At the PBEsol ΔSCF on r²SCAN geometries level, a defect pair of fluorine substituting for oxygen and carbon substituting for oxygen in monoclinic hafnium(IV) oxide (charge -1, on the O site with 4 Hf at 2.14 to 2.25 Å and the O site with 3 Hf at 2.04 to 2.14 Å, atom: F with 3 Hf at 2.08 to 2.34 Å, 3 O at 2.54 to 2.68 Å and 1 C at 2.60 Å, part of the defect) (remark: such values missed their lab check, which had only other elements) shows a F 1s core-level binding energy shift relative to substitutional F on the O site in charge state +1 of -0.90 eV.
At the r²SCAN ΔSCF on r²SCAN+rVV10 geometries level, a surface Ru atom (bonded to H, 6 Al and 4 Ru, and to Si of the adsorbate; 0.1 Å above the adsorbate-free surface's top heavy atom; one of 2 alike) beside reacted SiH3Cl (split into SiH (on Ru), 2 × H (on Ru) and Cl (on Al and Ru)) on RuAl(110) (clean surface) (coverage 1.00 per nm²) (remark: its lab check passed, but had no case like this; other products may be lower) shows an EB(Ru 3d5/2) − EB(substrate Ru 3d5/2) of 0.38 eV, an initial-state contribution to the Ru 3d5/2 core-level shift relative to the substrate peak of 0.27 eV and a relaxation contribution to the Ru 3d5/2 chemical shift with respect to the substrate peak of 0.11 eV.
According to CCSD(T)//ωB97X-D3(BJ), the electron-induced dipolar dissociation of gaseous CoF2(OH) into CoF2⁺ and OH⁻ (remark: not checked against measurements) has a 0 K thermochemical limit for the reaction of 11.62 eV.
According to rev-vdW-DF2, the reaction Ni(Me-amd)* + H* → Ni* + HMe-amd* on Ni-terminated δ-Ni2Si(100) (axes b < a < c) (HMe-amd: N,N'-dimethylacetamidine, Me-amd: N,N'-dimethylacetamidinate) (remark: the saddle is only one stage's, and another may be higher; DFT didn't follow the whole path) has a Ni-N separation at the saddle point for the dissociating bond of 1.89 Å, a transition-state N–H distance for the bond being formed of 1.59 Å, a magnitude of the TS imaginary frequency with the slab atoms held fixed of 707 cm^-1, a net charge on the adsorbate at the saddle point (Bader partitioning) of -0.20 e and a zero-point energy contribution to the forward activation barrier of -0.05 eV.
According to r²SCAN+rVV10//rev-vdW-DF2, the reaction Co(acac)3(g) + AlI3(g) + 15/2 H2(g) → CoAl(s) + 6 CO(g) + 3/2 I2(g) + 9 CH4(g) (acac: acetylacetonate) (remark: this method missed its lab check, putting depositions too far uphill) has a reaction energy without zero-point or thermal corrections of 2.65 eV, a ΔG at 200 °C with each gas at 1 bar of -2.68 eV, a ΔG at 300 °C with each gas at 1 bar of -3.85 eV and a ΔG at 400 °C with each gas at 1 bar of -4.99 eV.
According to r²SCAN + defect scattering theory, off-center Cl on Ni's site in Ni3Si [Pm-3m] (remark: not checked against measurements) has a dρ_0/dc (c → 0) of 133 μΩ cm per at.%.
At the r²SCAN+rVV10 level, t-Hf0.5Zr0.5O2:Er (P42/nmc) with 6.25% Er on the cation sublattice and 1.56% charge-compensating V_O on the O sublattice (clamped to the polar phase's (111) plane at -2% biaxial strain, in its own lowest orientation, one quasi-random Hf15Zr15Er2O63 cell) (remark: the tetragonal cell is distorted, and is tetragonal only on average) shows a mean Born effective charge on Er atoms of 3.96 e, a mean Born effective charge on Hf atoms of 5.22 e, a mean Born effective charge on Zr atoms of 5.37 e and a mean Born effective charge on O atoms of -2.65 e.
According to a collision-limit estimate on CCSD(T)//PBE0-D3(BJ), the gas-phase reaction Ru(iPrCp)2 → Ru(iPrCp) + iPrCp (remark: not checked against measurements) has a log10 k∞ (s⁻¹), upper bound, 200 °C of -45.1, a log10 k∞ (s⁻¹), upper bound, 300 °C of -33.2 and a log10 k∞ (s⁻¹), upper bound, 400 °C of -24.9.
According to TASK, hafnium lead carbide [P63/mmc, no. 194] (remark: not checked against measurements) has a SF, summed over both spins of 23.4 Å⁻², an average carrier speed at the Fermi level of 8.33 ×10⁵ m/s and a density of states at the Fermi level of 0.349 states/(eV atom).
According to r²SCAN+rVV10, a parallel bilayer of PtSe2 on GaSe in AbbA AbC stacking (sites lettered from the bottom, anions in capitals, strained to a common lattice) (remark: not checked against measurements) has an energy measured from the AbbA BcA stacking sequence of 77.66 meV per unit cell, a van der Waals gap (distance between facing atomic planes) of 3.897 Å and an electrostatic potential jump from the vacuum below to the vacuum above of -68.0 mV.
At the rev-vdW-DF2//r²SCAN+rVV10 level, the reaction HCl(g) → Cl(surface) + 1/2 H2(g) on initially bare Al(111), after adsorbing 4.8 Cl per nm² (0.83 nm² cell) (remark: r2SCAN+rVV10 missed its lab check; a rebuilt layer, which a real surface needn't reach) shows an average reaction energy from zero to this coverage of -1.31 eV.
According to ωB97M-V//PBE0-D3(BJ), the gas-phase reaction ZnH2 + HF → ZnHF + H2 (remark: not checked against measurements; the barrier from the reactants' complex may be much higher) has a single-step enthalpy barrier at 298 K from separated reactants of 32.2 kJ/mol, a single-step Gibbs energy of the transition state relative to separated reactants at 298 K and 1 bar of 65 kJ/mol, a single-step Gibbs energy of the transition state relative to separated reactants at 500 K and 1 bar of 88 kJ/mol and a single-step Gibbs energy of the transition state relative to separated reactants at 700 K and 1 bar of 111 kJ/mol.
At the RPBE + transition-state theory with r²SCAN vibrations level, a platinum vacancy defect in intermetallic PtAl [P213, no. 198] (remark: the same calculation in r2SCAN missed its lab check on diffusion in compounds) shows a base-10 logarithm of the defect diffusivity in cm²/s at 300 °C of -19.2.
At the r2SCAN level, a defect pair of hafnium substituting for aluminum and carbon substituting for oxygen in α-aluminum(III) oxide (charge +1, C1 symmetry, atom: the defect's C, with 1 O, 3 Al and 1 Hf as neighbours) shows an on-site force constant along the stiffest axis (all other atoms fixed) of 30.9 eV/Å², an on-site IFC (intermediate axis, other atoms fixed) of 23.9 eV/Å² and a minimum principal value of the onsite force-constant tensor Φii (all other atoms clamped) of 13.4 eV/Å².
According to PBEsol ΔSCF on r²SCAN+rVV10 geometries, a surface O atom (bonded to H and Si, and to Al of the adsorbate; donating an H bond to O; 0.2 Å below the adsorbate-free surface's top heavy atom) beside the adsorbed product of the step O-AlMe2* + O3 → O-AlMe(CH2-OOOH)* (earlier: AlMe3 monomer binds at O-H and loses Me as CH4) on hydroxylated α-cristobalite SiO2(101) (single silanols, 4.9 OH/nm²) (coverage 0.61 per nm²) (remark: its lab check passed, but had no case like this; the product may have lower forms) has an O 1s binding energy (referenced to the vacuum level of the adsorbate-free surface, calibrated to one measured line) of 539.69 eV and an EB(O 1s) − EB(substrate O 1s) of 1.75 eV.
According to harmonic transition-state theory on r²SCAN+rVV10//rev-vdW-DF2, the reaction Ta(CH3)3Cl2* + Al(CH3)2Cl* → Ta(CH3)3Cl* + Al(CH3)2Cl2* on Al-terminated Al3Ta(110) (remark: the same calculation in rev-vdW-DF2 missed its lab check on barriers; an adsorbed state has a lower form, perhaps behind a barrier; only an estimate, as no saddle converged; further bonds break past the saddle) has a base-10 logarithm of the per-site forward rate constant in s⁻¹ at 200 °C and unit coverages of 1.9, a base-10 logarithm of the per-site forward rate constant in s⁻¹ at 300 °C and unit coverages of 3.9 and a base-10 logarithm of the per-site forward rate constant in s⁻¹ at 400 °C and unit coverages of 5.2.
According to G0W0 from r²SCAN + r²SCAN+rVV10 relaxation energies, hydrogen substituting for tellurium in 2H-molybdenum(IV) telluride [P63/mmc, no. 194] (remark: not converged with the cell's size; not checked against measurements) has a transition level ε(0/+) measured from the VBM of 0.40 eV.
At the HSE06 on r²SCAN geometries level, an O atom (bonded to 3 Zn at 1.81 to 1.89 Å) in amorphous oxide of Ga and Zn in the atomic ratio 1:2 (defect-free, quenched sample 1) (remark: such values missed their lab check; a learned potential made the glass) shows a C_Q(¹⁷O) of 2.98 MHz.
At the RPBE level, boron substituting for silicon in nickel disilicide [Fm-3m, no. 225] (remark: not checked against measurements; the real crystal may never be dilute in its defects) shows a defect formation energy relative to the lowest-energy B site at the Ni-rich limit where a native defect becomes spontaneous of 0.00 eV, a defect formation energy relative to the lowest-energy B site at the Si-rich limit where a native defect becomes spontaneous of 1.23 eV and a formation energy above that of the most favorable B site, for chemical potentials at the middle of their allowed range of 0.24 eV.
According to PBEsol on HSE06 geometries, substitutional platinum in elemental silicon (charge -1, spin 1/2, about C1 symmetry, nucleus: Pt with 4 Si at 2.31 to 2.34 Å, part of the defect and with the most spin) (remark: transition-metal guests' couplings missed their lab check; not the lowest state that a search found; the ground state is unsure; much of the isotropic part may be the PAW potential's error; the orbital term is left out, and may be large) has an isotropic hfcc for ¹⁹⁵Pt of -71.6 MHz.
According to r2SCAN, a Ga atom (bonded to 5 O; to 4 O without the defect; 3.99 Å from the defect) at interstitial H (charge -1; as H on metal; nearest metals In at 1.9 Å, Zn at 1.9 Å, Zn at 2.5 Å, In at 3.2 Å and In at 3.3 Å) in amorphous InGaZnO4 (cooled at 3 K/ps) (remark: such values missed their lab check; a learned potential made the glass; usually not the lowest form at this charge; includes a lasting rearrangement of the glass) has a ⁷¹Ga quadrupolar coupling constant C_Q of 10.7 MHz and a quadrupolar asymmetry of 0.29.
At the RPBE//r²SCAN+rVV10 level, the etch step *AlCl2 + *Cl → AlCl3(g) (the Al is an adatom, and takes Cl from the terrace) on NiAl(110) with 6.5 Cl per nm² on its terrace (0.92 nm² cell) (remark: not checked against measurements; another form of the site takes a further ligand with no barrier; no saddle was found) shows an overall energy barrier, desorption included (largest energy rise from any state to any later state) of 0.16 eV.
According to r²SCAN ΔSCF, a Zn atom (neighbours O at 1.94, 1.97 and 2.11 Å; H at 1.77 and 1.79 Å; nearest metal In at 2.87 Å; 1.77 Å from the defect) at an O vacancy holding two H (charge 0; as two H on metals; the missing O was bonded to 3 In and 1 Zn; nearest metals Zn at 1.9 Å, In at 2.1 Å, In at 2.2 Å, In at 2.7 Å and Zn at 3.2 Å) in amorphous In-Zn oxide (In:Zn = 1:1) (remark: not checked against measurements; a learned potential made the glass) has an EB(Zn 2p) − ⟨EB(Zn 2p, defect-free film)⟩ of 0.01 eV.
At the ωB97M-V/SMD//B3LYP-D4 level, the third transition state in the aqueous cleavage of the Si-O bond of SiF2-O in the ring SiF2O(SiH2O)3 (a cluster model of SiO2) by HF with H3O⁺ (3 further explicit waters, etchant at 1 mol/L, its parts already together, associative path; at this point: Si-O breaks) shows a bond order (Wiberg) of the Si–O linkage to the departing fragment of 0.24, an IAO partial charge of the central Si of 2.06 e and an IAO-derived partial atomic charge on the O being displaced of -0.86 e.